Simulation summary

formula & space group & method & bulk modulus [GPa] \\
\hline
SnInAu$_2$Li$_4$ & R3m, #160 & MACE-MPA-0 (machine-learned potential) & 55 \\